Computed values

hexagonal tungsten carbide (No. 187), -2% biaxial strain in the (0001) plane / PBE / unit cell dimension a: 2.866 Å / unit-cell edge length c: 2.872 Å / mass per unit volume: 15.92 g/cm^3 / average nearest-neighbour interatomic distance: 2.191 Å / distance from tungsten to the closest atom in its first coordination shell: 2.191 Å / first-shell W bond distance (max.): 2.191 Å; vs expt.: unstrained WC (P-6m2): density 15.63 g/cm³ (given as specific gravity); unstrained WC (α, hexagonal, P-6m2): a = 2.906, c = 2.839 Å
cubic lutetium dihydride, -0.75% biaxial strain in the (110) plane / r2SCAN / lowest ω_opt(Γ) (< 0 if imaginary): 980.0 1/cm